formula; system; theory; remark; energy to remove one atom from the cluster as an isolated adatom [eV]
Al_5 on α-Al2O3(0001) with 15.3 μ-OH per nm² (hydroxylated surface); most stable configuration found, no reaction with the surface; r2SCAN+rVV10; "this method missed its lab check; may include a change of the surface itself; rests on an intact structure that is metastable against reacting with the surface"; 1.98
adsorbed palladium cluster of 4 atoms on single-layer MoS2; most stable configuration found, no reaction with the surface; GGA-PBEsol; "the same calculation in r2SCAN+rVV10 missed its lab check; the program warned about an electronic state"; 0.37
a 3-atom Cu cluster on bare Si(100), with buckled dimers (p(2×2)); lowest form found, unreacted with the surface; rev-vdW-DF2; "the same calculation in r2SCAN+rVV10 missed its lab check; may include a change of the surface itself; an atom lies within the surface"; 0.47